First-principles data

DFT (PBEsol) run on fcc Co, neutral C interstitial, 27-atom cell, from the pure elements finished: E_f = 0.41 eV
r2SCAN meta-GGA run on ordered Zr0.25Ti0.75Si (Pm, monoclinic), neutral Zr antisite on the Ti site (site 2 of 3), 32-atom cell, from the pure elements (remark: doubtful: it includes the strain energy of another functional's geometry) finished: E_f = -0.15 eV
DFT (PBE) run on PbCd2Zn3Se6 (Cm, monoclinic), neutral Cd vacancy (site 2 of 2), 36-atom cell, from the pure elements finished: E_f = 2.14 eV
DFT (PBEsol) run on Zr2N (P4_2/mnm, tetragonal), neutral O interstitial, 24-atom cell, N-rich finished: E_f = -4.67 eV
r2SCAN meta-GGA run on ZrPtSi2 (Pmma, orthorhombic), neutral Zr antisite on the Pt site, 32-atom cell, from the pure elements (remark: doubtful: it includes the strain energy of another functional's geometry) finished: E_f = 1.35 eV
r2SCAN+D3(BJ) run on NbWMo2S8 (P1), neutral S vacancy (site 3 of 8), 24-atom cell, from the pure elements finished: E_f = 3.75 eV
r2SCAN+D3(BJ) run on pyrite-type PtSb2, neutral Sb antisite on the Pt site, 48-atom cell, Sb-rich (remark: doubtful: it includes the strain energy of another functional's geometry) finished: E_f = 1.10 eV
DFT (PBEsol) run on B4 MgO, neutral O self-interstitial, 48-atom cell, O-rich finished: E_f = 1.23 eV
PET-OMat-S (machine-learned potential) run on ScAlN2 (P4/mmm), neutral N vacancy (next to 4 Al and 2 Sc), 32-atom cell, from the pure elements finished: E_f = 3.13 eV
DFT (PBE) run on Fe (I4/mmm), neutral Fe vacancy, under -1% of biaxial strain in the (001) plane, 32-atom cell, from the pure elements finished: E_f = 2.02 eV [observed: Fe (bcc, Im-3m): vacancy formation energy 1.54 eV (paramagnetic)]
PET-MAD-S 1.6 (machine-learned potential) run on TaWMo2S8 (Pmm2, orthorhombic), neutral Ta self-interstitial, 24-atom cell, from the pure elements (remark: doubtful: it includes the strain energy of another functional's geometry) finished: E_f = 0.01 eV
PBE+D3(BJ) run on HfNBr (Pmmn), neutral N-on-Br antisite, 24-atom cell, from the pure elements finished: E_f = 5.42 eV
PET-OMat-S (machine-learned potential) run on GeSi5 (C2/m, monoclinic), neutral Ge vacancy, 36-atom cell, Ge-rich finished: E_f = 3.44 eV
PET-OMat-S (machine-learned potential) run on Y2Ga2AlInN6 (P1, triclinic), neutral N vacancy (site 4 of 6), 36-atom cell, from the pure elements finished: E_f = 2.06 eV
DFT-LDA run on Al5GaAs2Sb4 (C2, monoclinic), neutral Sb vacancy (next to 3 Al and 1 Ga), 36-atom cell, from the pure elements finished: E_f = 3.04 eV
PBE+D3 run on AlIn3P2As2 (Pm, monoclinic), neutral Al vacancy, 32-atom cell, from the pure elements (remark: doubtful: it includes the strain energy of another functional's geometry) finished: E_f = 4.16 eV
DFT (PBEsol) run on Cd3SeTe2 (P3m1), neutral Te vacancy (site 2 of 4), 36-atom cell, from the pure elements (remark: doubtful) finished: E_f = 2.54 eV
DFT (PBE) run on Pd3Bi2S2 (R-3m, rhombohedral), neutral Bi antisite on the Pd site, 28-atom cell, from the pure elements (remark: doubtful: it includes the strain energy of another functional's geometry) finished: E_f = 2.64 eV
r2SCAN meta-GGA run on CdHgSSe (Pmm2, orthorhombic), neutral Se antisite on the Hg site, 32-atom cell, from the pure elements (remark: doubtful: it includes the strain energy of another functional's geometry) finished: E_f = 1.89 eV
r2SCAN+D3(BJ) run on ordered Mo0.5W0.5S2 (P-6m2, hexagonal), neutral O interstitial, 24-atom cell, from the pure elements finished: E_f = 1.69 eV
DFT (PBE) run on ordered InP0.5As0.5 (P3m1, trigonal), neutral In self-interstitial, 32-atom cell, from the pure elements (remark: doubtful) finished: E_f = 2.06 eV
DFT (PBEsol) run on ordered Ga0.5Al0.5N (C222, orthorhombic), neutral Ga antisite on the Al site, under -1.5% of biaxial strain in the (110) plane ({100} on the underlying cubic axes), 32-atom cell, from the pure elements finished: E_f = 1.80 eV
SevenNet-0 (machine-learned potential) run on HfTi2 (P-3m1, trigonal), neutral Ti vacancy (next to 12 Ti), 24-atom cell, Ti-rich finished: E_f = 1.64 eV
r2SCAN meta-GGA run on Pt5Rh3 (I4/mmm), neutral Rh vacancy (next to 10 Pt and 2 Rh), 32-atom cell, Pt-rich finished: E_f = 0.78 eV